Compound & Space group & Case & Theory & Remark & Result \\
\hline
a-GaZnO (Ga:Zn = 1:2) & - & O atom (bonded to 4 Zn; 3.13 Å from the defect) at interstitial H (charge -1; as a hydroxyl; nearest metals Zn at 2.4 Å, Zn at 2.6 Å, Zn at 2.6 Å, Zn at 2.6 Å and Zn at 2.7 Å) & r²SCAN & such values missed their lab check; a learned potential made the glass; metals trap two of the electrons, and in HSE06 such forms are almost never as stable as charge +1; includes a lasting rearrangement of the glass & quadrupole coupling C_Q of ¹⁷O 1.55 MHz; field-gradient asymmetry η 0.75 \\
hexagonal La2O3 & P-3m1 & Ge on La's site next to N on O's site, charge +3, spin 1/2, on the O site with 4 La at a mean 2.39 Å, about C1 symmetry, nucleus: O with 5 La at 2.42 to 2.99 Å, 3.08 Å from the atom with the most spin & HSE & - & net p spin on the atom (in its PAW sphere) 0.023 electrons \\
adsorbate-free AlN(10-10) & - & band of the antisymmetric Al-N stretch of N bonded to three Al and Hf (the 3rd highest in wavenumber of 3 such; one mode per cell) at the reacting site after the step Hf(NMe2)4 → Hf(NMe2)3* + NMe2*, 0.9 nm² cell & rev-vdW-DF2 & not checked against measurements; the product may have lower forms & infrared intensity (per cell, field normal to the surface) 0.7 km/mol \\
monoclinic HfO2(001) surface after amination, with 3.8 bridging NH2 per nm² and 3.8 bridging OH per nm² & - & band of the antisymmetric Hf-O stretch of OH bonded to two Hf (mixed with the antisymmetric Hf-N stretch of NH bonded to three Hf; one mode per cell) at the reacting site after the step N-H* + HfCl4 → N-HfCl3* + HCl, 1.1 nm² cell & rev-vdW-DF2 & not checked against measurements; the product may have lower forms; less sure, as it couples to atoms that were held & infrared intensity (per cell, field normal to the surface) 3.0 km/mol \\